First-principles data

Task: estimate the r²SCAN+SOC result for hole-type charge carriers in rock-salt FNa (space group Fm-3m) (remark: The holes are so heavy that they may hop rather than move in bands, which the calculation assumes).
Answer: absolute Seebeck coefficient S(T = 900 K) at doping level N = 1e+18 cm⁻³ 975 uV/K, absolute Seebeck coefficient S(T = 900 K) at doping level N = 1e+19 cm⁻³ 777 uV/K, absolute Seebeck coefficient S(T = 900 K) at doping level N = 1e+20 cm⁻³ 579 uV/K and absolute Seebeck coefficient S(T = 900 K) at doping level N = 1e+21 cm⁻³ 382 uV/K